Simulation summary

## W2Se3S [P-6m2], S and Se on each other's sites, charge: 0
r2SCAN+rVV10 results
site-exchange energy for two neighboring atoms: -0.13 eV